DFT results

| crystal | symmetry | case | theory | mean density of states in a window of roughly ±0.4 eV centred on EF [states/eV per atom] |
|---|---|---|---|---|
| Au1 Co1 Sn2 | P-3m1 | Ni dopant on a Co site (NiCo), 1 in every 9 substituted | r²SCAN+rVV10 | 0.536 |